Relaxed structures from a DFT study of Al(CH3)F2 adsorbed on Al/Ru-terminated RuAl(110)

They can include metastable forms and reference structures, such as a clean host or a free molecule. Learned potentials proposed many of the starting structures, and made any amorphous part.

A slab (Al33CF2H3Ru32), relaxed in rev-vdW-DF2 with the first 32 atoms held:
71
Lattice="10.3674 0 0 -3.4558 9.7744 0 0 0 25" pbc="T T F"
Ru 0.864 1.222 6
Al 3.456 1.222 6
Ru 6.048 1.222 6
Al 8.639 1.222 6
Al 0 3.665 6
Ru 2.592 3.665 6
Al 5.184 3.665 6
Ru 7.776 3.665 6
Ru -0.864 6.109 6
Al 1.728 6.109 6
Ru 4.32 6.109 6
Al 6.912 6.109 6
Al -1.728 8.553 6
Ru 0.864 8.553 6
Al 3.456 8.553 6
Ru 6.048 8.553 6
Al 0 0 8.116
Ru 2.592 0 8.116
Al 5.184 0 8.116
Ru 7.776 0 8.116
Ru -0.864 2.444 8.116
Al 1.728 2.444 8.116
Ru 4.32 2.444 8.116
Al 6.912 2.444 8.116
Al -1.728 4.887 8.116
Ru 0.864 4.887 8.116
Al 3.456 4.887 8.116
Ru 6.048 4.887 8.116
Ru -2.592 7.331 8.116
Al 0 7.331 8.116
Ru 2.592 7.331 8.116
Al 5.184 7.331 8.116
Ru 0.879 1.217 10.204
Al 3.467 1.239 10.219
Ru 6.059 1.216 10.208
Al 8.646 1.229 10.207
Al 5.171 3.644 10.168
Al -0.005 3.657 10.192
Ru 2.585 3.677 10.207
Ru 7.773 3.682 10.249
Ru -0.874 6.094 10.241
Al 1.727 6.128 10.207
Ru 4.321 6.105 10.21
Al 6.926 6.134 10.248
Al -1.742 8.532 10.222
Al 3.446 8.544 10.203
Ru 0.851 8.566 10.211
Ru 6.04 8.552 10.214
Ru 2.604 0.002 12.273
Al 5.169 0.027 12.347
Al 10.346 0.021 12.316
Ru -0.808 2.437 12.282
Al 1.784 2.428 12.344
Al 6.958 2.41 12.34
Ru 4.373 2.5 12.307
Ru 5.998 4.841 12.274
Ru 0.88 4.855 12.266
Al 0.015 7.304 12.315
Al 5.196 7.311 12.325
Ru 2.594 7.359 12.306
Ru 4.306 9.753 12.283
Al 3.428 4.918 12.351
Al -1.709 4.879 12.462
Ru -2.589 7.409 12.47
F 8.459 4.83 14.438
Al 7.062 5.974 14.369
H -1.471 8.558 14.615
C -2.306 7.853 14.739
H 7.238 8.405 15.213
H -1.895 7.155 15.504
F 6.113 5.842 15.735

A slab (Al33CF2H3Ru32), relaxed in rev-vdW-DF2 with the first 32 atoms held:
71
Lattice="10.3674 0 0 -3.4558 9.7744 0 0 0 25" pbc="T T F"
Ru 0.864 1.222 6
Al 3.456 1.222 6
Ru 6.048 1.222 6
Al 8.639 1.222 6
Al 0 3.665 6
Ru 2.592 3.665 6
Al 5.184 3.665 6
Ru 7.776 3.665 6
Ru -0.864 6.109 6
Al 1.728 6.109 6
Ru 4.32 6.109 6
Al 6.912 6.109 6
Al -1.728 8.553 6
Ru 0.864 8.553 6
Al 3.456 8.553 6
Ru 6.048 8.553 6
Al 0 0 8.116
Ru 2.592 0 8.116
Al 5.184 0 8.116
Ru 7.776 0 8.116
Ru -0.864 2.444 8.116
Al 1.728 2.444 8.116
Ru 4.32 2.444 8.116
Al 6.912 2.444 8.116
Al -1.728 4.887 8.116
Ru 0.864 4.887 8.116
Al 3.456 4.887 8.116
Ru 6.048 4.887 8.116
Ru -2.592 7.331 8.116
Al 0 7.331 8.116
Ru 2.592 7.331 8.116
Al 5.184 7.331 8.116
Ru 0.862 1.239 10.249
Al 3.451 1.212 10.193
Ru 6.04 1.233 10.207
Al 8.627 1.199 10.168
Ru 2.583 3.65 10.241
Al 0.015 3.691 10.248
Al 5.183 3.684 10.207
Ru 7.777 3.661 10.21
Ru -0.871 6.109 10.214
Al 1.713 6.087 10.223
Ru 4.307 6.123 10.211
Al 6.902 6.099 10.203
Ru 0.881 8.547 10.204
Ru 6.06 8.546 10.207
Al -1.72 8.56 10.207
Al 3.468 8.57 10.218
Ru 7.829 0.054 12.307
Ru 4.336 2.412 12.266
Ru 9.454 2.395 12.272
Al -1.717 4.866 12.325
Al 3.47 4.861 12.316
Ru 6.05 4.914 12.307
Al -0.018 7.349 12.317
Ru 2.605 7.334 12.272
Ru 7.764 7.309 12.283
Al 5.171 7.356 12.346
Al -3.409 9.74 12.339
Ru -0.808 9.766 12.283
Al 1.783 9.759 12.344
Al 6.885 2.473 12.35
Al 1.748 2.433 12.462
Ru 0.866 4.962 12.474
F 1.545 2.381 14.438
Al 0.145 3.522 14.37
H 1.974 6.089 14.626
C 1.128 5.399 14.752
H 0.307 5.966 15.212
H 1.522 4.706 15.531
F -0.815 3.372 15.726

A slab (Al33CF2H3Ru32), relaxed in rev-vdW-DF2 with the first 32 atoms held:
71
Lattice="10.3674 0 0 -3.4558 9.7744 0 0 0 25" pbc="T T F"
Ru 0.864 1.222 6
Al 3.456 1.222 6
Ru 6.048 1.222 6
Al 8.639 1.222 6
Al 0 3.665 6
Ru 2.592 3.665 6
Al 5.184 3.665 6
Ru 7.776 3.665 6
Ru -0.864 6.109 6
Al 1.728 6.109 6
Ru 4.32 6.109 6
Al 6.912 6.109 6
Al -1.728 8.553 6
Ru 0.864 8.553 6
Al 3.456 8.553 6
Ru 6.048 8.553 6
Al 0 0 8.116
Ru 2.592 0 8.116
Al 5.184 0 8.116
Ru 7.776 0 8.116
Ru -0.864 2.444 8.116
Al 1.728 2.444 8.116
Ru 4.32 2.444 8.116
Al 6.912 2.444 8.116
Al -1.728 4.887 8.116
Ru 0.864 4.887 8.116
Al 3.456 4.887 8.116
Ru 6.048 4.887 8.116
Ru -2.592 7.331 8.116
Al 0 7.331 8.116
Ru 2.592 7.331 8.116
Al 5.184 7.331 8.116
Ru 0.868 1.222 10.21
Al 3.472 1.241 10.168
Ru 6.057 1.213 10.208
Al 8.644 1.234 10.203
Al 5.171 3.649 10.219
Al -0.018 3.66 10.207
Ru 2.579 3.668 10.207
Ru 7.758 3.673 10.211
Ru -0.853 6.123 10.241
Al 1.734 6.116 10.192
Ru 4.33 6.096 10.204
Al 6.926 6.129 10.222
Al -1.747 8.531 10.248
Ru 0.847 8.549 10.249
Al 3.451 8.544 10.207
Ru 6.045 8.56 10.214
Ru 7.791 0.02 12.283
Ru 2.619 0.062 12.273
Ru 4.285 2.375 12.307
Al 6.882 2.448 12.347
Ru 9.478 2.432 12.306
Al 3.489 4.841 12.344
Al -1.698 4.882 12.315
Ru 0.9 4.883 12.267
Ru 6.049 4.875 12.273
Ru 2.616 7.281 12.282
Al 5.157 7.344 12.316
Al 1.774 9.742 12.34
Al -3.433 9.77 12.325
Al 1.691 2.46 12.35
Al 0.014 7.316 12.462
Ru 7.703 7.302 12.471
F -0.007 7.523 14.44
Al -1.552 8.459 14.368
H 7.004 5.866 14.618
C 7.378 6.893 14.743
H 6.575 7.479 15.209
H -2.199 6.749 15.515
F -1.744 9.403 15.73

A slab (Al33CF2H3Ru32), relaxed in rev-vdW-DF2 with the first 32 atoms held:
71
Lattice="10.3674 0 0 -3.4558 9.7744 0 0 0 25" pbc="T T F"
Ru 0.864 1.222 6
Al 3.456 1.222 6
Ru 6.048 1.222 6
Al 8.639 1.222 6
Al 0 3.665 6
Ru 2.592 3.665 6
Al 5.184 3.665 6
Ru 7.776 3.665 6
Ru -0.864 6.109 6
Al 1.728 6.109 6
Ru 4.32 6.109 6
Al 6.912 6.109 6
Al -1.728 8.553 6
Ru 0.864 8.553 6
Al 3.456 8.553 6
Ru 6.048 8.553 6
Al 0 0 8.116
Ru 2.592 0 8.116
Al 5.184 0 8.116
Ru 7.776 0 8.116
Ru -0.864 2.444 8.116
Al 1.728 2.444 8.116
Ru 4.32 2.444 8.116
Al 6.912 2.444 8.116
Al -1.728 4.887 8.116
Ru 0.864 4.887 8.116
Al 3.456 4.887 8.116
Ru 6.048 4.887 8.116
Ru -2.592 7.331 8.116
Al 0 7.331 8.116
Ru 2.592 7.331 8.116
Al 5.184 7.331 8.116
Ru 0.859 1.222 10.21
Al 3.45 1.21 10.203
Ru 6.037 1.231 10.207
Al 8.622 1.203 10.168
Al 0.019 3.688 10.248
Ru 2.594 3.659 10.214
Al 5.188 3.675 10.207
Ru 7.792 3.669 10.249
Ru -0.875 6.095 10.241
Al 1.712 6.088 10.222
Ru 4.309 6.123 10.204
Al 6.905 6.102 10.192
Ru 0.881 8.545 10.211
Ru 6.06 8.55 10.207
Al -1.71 8.559 10.207
Al 3.469 8.57 10.218
Ru 2.617 0.011 12.306
Ru 7.809 0.069 12.307
Al 1.705 2.448 12.325
Ru 4.303 2.424 12.283
Ru 9.475 2.382 12.273
Al 6.864 2.477 12.339
Al 3.481 4.875 12.317
Ru 6.022 4.938 12.283
Al -0.03 7.336 12.316
Ru 2.59 7.344 12.272
Ru 7.739 7.336 12.266
Al 5.15 7.378 12.344
Al 1.757 9.771 12.346
Al -3.419 9.759 12.35
Ru 0.935 4.916 12.473
Al 8.624 4.903 12.462
Al -0.18 3.76 14.37
F 8.642 4.694 14.438
H 1.631 6.348 14.62
C 1.258 5.322 14.748
H 2.062 4.737 15.213
H 0.47 5.468 15.521
F 0.005 2.81 15.729

A slab (Al33CF2H3Ru32), relaxed in rev-vdW-DF2 with the first 32 atoms held:
71
Lattice="10.3674 0 0 -3.4558 9.7744 0 0 0 25" pbc="T T F"
Ru 0.864 1.222 6
Al 3.456 1.222 6
Ru 6.048 1.222 6
Al 8.639 1.222 6
Al 0 3.665 6
Ru 2.592 3.665 6
Al 5.184 3.665 6
Ru 7.776 3.665 6
Ru -0.864 6.109 6
Al 1.728 6.109 6
Ru 4.32 6.109 6
Al 6.912 6.109 6
Al -1.728 8.553 6
Ru 0.864 8.553 6
Al 3.456 8.553 6
Ru 6.048 8.553 6
Al 0 0 8.116
Ru 2.592 0 8.116
Al 5.184 0 8.116
Ru 7.776 0 8.116
Ru -0.864 2.444 8.116
Al 1.728 2.444 8.116
Ru 4.32 2.444 8.116
Al 6.912 2.444 8.116
Al -1.728 4.887 8.116
Ru 0.864 4.887 8.116
Al 3.456 4.887 8.116
Ru 6.048 4.887 8.116
Ru -2.592 7.331 8.116
Al 0 7.331 8.116
Ru 2.592 7.331 8.116
Al 5.184 7.331 8.116
Ru 0.852 1.212 10.242
Al 3.45 1.236 10.206
Ru 6.042 1.221 10.205
Al 8.65 1.237 10.243
Al -0.006 3.652 10.221
Ru 2.586 3.676 10.211
Al 5.181 3.664 10.207
Ru 7.776 3.663 10.208
Ru -0.855 6.106 10.207
Al 1.735 6.122 10.215
Ru 4.327 6.105 10.207
Al 6.914 6.108 10.206
Al -1.731 8.55 10.194
Al 3.447 8.536 10.172
Ru 0.858 8.561 10.205
Ru 6.051 8.564 10.248
Al 5.16 0.024 12.343
Al 1.736 2.437 12.327
Al 6.905 2.422 12.314
Ru 4.315 2.466 12.303
Ru 0.876 4.894 12.285
Al 3.45 4.913 12.343
Ru 6.045 4.87 12.294
Al 8.635 4.89 12.33
Ru -2.538 7.31 12.278
Al 0.05 7.322 12.341
Al 5.22 7.305 12.336
Ru 2.635 7.378 12.303
Ru 4.276 9.744 12.299
Ru -0.848 9.752 12.27
Ru -0.863 2.485 12.375
Al -3.444 9.749 12.469
F 6.814 9.723 14.412
Al 8.679 0.826 14.541
F 9.313 2.446 14.689
H 3.824 8.979 15.977
C 7.576 0.26 16.057
H 6.663 0.869 16.127
H 8.156 0.394 16.985
